DFT results

Task: estimate the hybrid DFT (HSE06) result for Mg2InPN4 (Pmn21).
Answer: calculated widest gap near the Fermi level 3.274 eV and calculated gap between filled and empty levels 3.274 eV